Crystal; Symmetry; System; Functional; Result
(100) Pt8Ge surface; I4/mmm; d_slab = 16.5 Å; HSE06 hybrid DFT; calculated bandgap 0.00 eV
BaPtGaPbGe; Aem2; -; r2SCAN meta-GGA; "D(E) averaged from about 0.4 eV below to about 0.4 eV above E_F 0.372 states/eV per atom; VRH shear modulus G 32.36 GPa; VRH Young's modulus 83.34 GPa; VRH Poisson's ratio 0.288; polycrystalline longitudinal sound velocity 3.419 km s⁻¹; transverse acoustic velocity v_T in polycrystalline form 1.867 km s⁻¹"